{"compound": "Ag2Cr3NbS8", "space_group": "R-3m", "system": "↑↑ spin arrangement", "method": "PBEsol", "lattice parameter a [Å]": 7.233, "c lattice constant [Å]": 16.99, "crystal density [g/cm3]": 4.667, "mean nearest-neighbor separation [Å]": 2.393}